{"formula": "a-Ga2O3", "case": "Ga atom (neighbours O at 1.84, 1.88, 1.92 and 1.99 Å; nearest metal Ga at 2.72 Å; 1.82 Å from the defect) at an O vacancy holding one H (charge 0; as H on metal; the missing O was bonded to 3 Ga; nearest metals Ga at 1.8 Å, Ga at 1.8 Å, Ga at 2.5 Å, Ga at 3.1 Å and Ga at 3.4 Å)", "xc": "HSE06 on r2SCAN geometries", "remark": "not checked against measurements; a learned potential made the glass; this method's Ga and In couplings were 30 to 70% too small in two measured radicals; the isotropic part lacks core polarization; this form is never the stable one in HSE06", "isotropic hyperfine coupling a_iso of gallium-69 [MHz]": 332, "gallium-69 principal hyperfine value of least magnitude [MHz]": 308, "⁶⁹Ga hyperfine coupling Ayy (intermediate-magnitude principal value) [MHz]": 311, "principal value of A(⁶⁹Ga) with the largest magnitude [MHz]": 376}
{"formula": "non-crystalline Ga-Zn oxide of metal composition Ga:Zn = 2:1", "case": "Ga atom (neighbours O at 1.82, 1.84, 1.84 and 1.86 Å; nearest metal Zn at 3.19 Å; 4.67 Å from the defect) at an O vacancy (charge +1; the missing O was bonded to 2 Ga and 1 Zn; nearest metals Ga at 1.9 Å, Zn at 2.0 Å, Ga at 2.2 Å, Ga at 3.2 Å and Ga at 3.5 Å)", "xc": "DFT-r2SCAN", "remark": "not checked against measurements; a learned potential made the glass; this method's Ga and In couplings were 30 to 70% too small in two measured radicals; the isotropic part lacks core polarization; this form is never the stable one in HSE06", "isotropic hyperfine coupling a_iso of gallium-69 [MHz]": 39.3, "gallium-69 principal hyperfine value of least magnitude [MHz]": 37.0, "⁶⁹Ga hyperfine coupling Ayy (intermediate-magnitude principal value) [MHz]": 37.6, "principal value of A(⁶⁹Ga) with the largest magnitude [MHz]": 43.3}
{"formula": "amorphous Ga-Zn oxide (Ga:Zn = 5:1)", "case": "Ga atom (neighbours O at 1.81, 1.84, 1.85 and 1.91 Å; H at 2.04 Å; nearest metal Zn at 3.04 Å; 2.04 Å from the defect) at interstitial H (charge 0; as H on metal; nearest metals Ga at 2.0 Å, Ga at 2.1 Å, Ga at 2.3 Å, Ga at 2.5 Å and Ga at 3.0 Å)", "xc": "LAK on r2SCAN geometries", "remark": "a learned potential made the glass; the isotropic part lacks core polarization; this form is never the stable one in HSE06", "isotropic hyperfine coupling a_iso of gallium-69 [MHz]": -130, "gallium-69 principal hyperfine value of least magnitude [MHz]": -120, "⁶⁹Ga hyperfine coupling Ayy (intermediate-magnitude principal value) [MHz]": -133, "principal value of A(⁶⁹Ga) with the largest magnitude [MHz]": -136}
{"formula": "a-InGaZnO4 cooled at a rate of 270 × 10¹² K/s", "case": "Ga atom (neighbours O at 1.84, 1.86, 1.87 and 1.97 Å; nearest metal Zn at 2.90 Å; 1.86 Å from the defect) at an O vacancy (charge +1; the missing O was bonded to 2 In, 1 Ga and 1 Zn; nearest metals Ga at 1.9 Å, Zn at 2.0 Å, In at 2.2 Å, In at 2.3 Å and In at 3.7 Å)", "xc": "LAK on r2SCAN geometries", "remark": "not checked against measurements; a learned potential made the glass; it may ionize in a larger cell; the isotropic part lacks core polarization; this form is never the stable one in HSE06", "isotropic hyperfine coupling a_iso of gallium-69 [MHz]": 228, "gallium-69 principal hyperfine value of least magnitude [MHz]": 218, "⁶⁹Ga hyperfine coupling Ayy (intermediate-magnitude principal value) [MHz]": 218, "principal value of A(⁶⁹Ga) with the largest magnitude [MHz]": 247}
{"formula": "non-crystalline In-Ga oxide of metal composition In:Ga = 1:5", "case": "Ga atom (neighbours O at 1.86, 1.89 and 1.89 Å; nearest metal Ga at 2.86 Å; 1.94 Å from the defect) with the most spin in its sphere at an O vacancy holding one H (charge 0; as H on metal; the missing O was bonded to 3 Ga; nearest metals Ga at 1.9 Å, Ga at 1.9 Å, Ga at 2.0 Å, Ga at 3.1 Å and Ga at 3.6 Å)", "xc": "LAK on r2SCAN geometries", "remark": "not checked against measurements; a learned potential made the glass; the isotropic part lacks core polarization; this form is never the stable one in HSE06", "isotropic hyperfine coupling a_iso of gallium-69 [MHz]": 4095, "gallium-69 principal hyperfine value of least magnitude [MHz]": 4000, "⁶⁹Ga hyperfine coupling Ayy (intermediate-magnitude principal value) [MHz]": 4001, "principal value of A(⁶⁹Ga) with the largest magnitude [MHz]": 4284}